Q: What does r²SCAN+rVV10 give for Rh(100) + 13.9 H/nm² (adsorbed on the bare surface) (A = 1.15 nm² per surface cell) (remark: from a provisional projection; its electronic state is in doubt; r2SCAN+rVV10's magnetism here may be an artefact)?
A: The mean ICOHP per H–Rh bond, added H with 2 Rh neighbours is -2.18 eV and the average H–Rh ICOBI of added H atoms coordinated to 2 Rh is 0.34.